Computed values

crystal & symmetry & theory & bulk modulus [GPa] & experimental value \\
\hline
Cu$_2$Nb$_3$Sn$_2$ & P4/mmm & DFT-r2SCAN & 109 & - \\
CsF & P63/mmc & DFT-r2SCAN & 26 & CsF (NaCl structure, Fm-3m): bulk modulus = 23.5 GPa (298 K, adiabatic) \\
O$_4$SnZr & P2/c & DFT-PBEsol & 169 & - \\
BiMg$_3$N & P6$_3$/mmc & DFT-r2SCAN & 75 & - \\
potassium tetraperoxovanadate & I$\bar{4}$2m & DFT-r2SCAN & 40 & - \\
Na$_3$Ni$_2$O$_6$Ta & C2/m & r²SCAN+U+rVV10 & 125 & - \\
CdMgSb$_2$Sr$_3$Te$_2$ & R3m & r²SCAN+rVV10 & 40 & - \\
Cl$_{34}$La$_{12}$O & P$\bar{1}$ & DFT-r2SCAN & 33 & - \\
La2Te3O12 & P-3m1 & DFT-r2SCAN & 110 & - \\
SiTa$_2$W & P4$_2$/nbc & DFT-r2SCAN & 244 & - \\
cinnabar-type mercury selenide & P3$_1$21 & r²SCAN+rVV10 & 25 & HgSe (zincblende, F-43m): bulk modulus = 50 GPa \\
CsF$_5$Si & R3m & r²SCAN+rVV10 & 13 & - \\
C$_3$Ti$_2$V & Immm & DFT-r2SCAN & 282 & - \\
Na3SbO & P21 & r²SCAN+rVV10 & 22 & - \\
lithium indium diselenide & P$\bar{4}$m2 & r²SCAN+rVV10 & 38 & - \\
β-iron disilicide & - & DFT-r2SCAN & 197 & bulk modulus = 243.5 GPa \\
CaNdRu2Al2B & I4mm & DFT-r2SCAN & 83 & - \\
Li2BeS2 & Ibam & DFT-r2SCAN & 47 & - \\
AgO$_6$ScSrTe & Pc & DFT-r2SCAN & 158 & - \\
CaNi48Rh15 & P-6m2 & DFT-r2SCAN & 212 & - \\
Li$_5$Mn$_3$N$_3$ & P$\bar{6}$2m & DFT-r2SCAN & 72 & - \\
Na$_2$Ni$_7$O$_{14}$ & R$\bar{3}$ & r²SCAN+U & 69 & - \\
MgOs$_2$Si$_3$Sr$_3$ & P4/nmm & DFT-PBEsol & 46 & - \\
BaMgO$_6$SrW & F$\bar{4}$3m & DFT-r2SCAN & 141 & - \\